AgZn₂BO₄ (I4̄2m, tetragonal) was studied in r²SCAN, where its splitting of the top two valence bands equals 1.03 eV. ZrGeF₆ (Fm3̄m, cubic) was studied in r²SCAN, where its minimum zirconium–fluorine bond distance d_min equals 2.02 angstrom and its minimum germanium–fluorine bond distance d_min equals 2.24 angstrom. Within r²SCAN, Sr₂Mg₂Ga (C2/c, monoclinic) is found to have a shear elastic modulus of 16.3 GPa, an elastic modulus (E) of 40.8 GPa, a Poisson ratio (ν) of 0.25, a density of 3.15 g/cm³, a bulk modulus (K) of 27.6 GPa and an A^U of 0.70. Within r²SCAN, Ni₅Ge (Cmme, orthorhombic) (remark: metallic, and in good metals electrons carry most of the heat) is found to have a K/G of 2.59, a longitudinal speed of sound of 5.85 km s⁻¹, a transverse sound velocity of 2.95 km s⁻¹, an average sound velocity of 3.31 km s⁻¹, a Debye temperature of 445 K and a glass limit of κ_lat of 1.3 W m-1 K-1.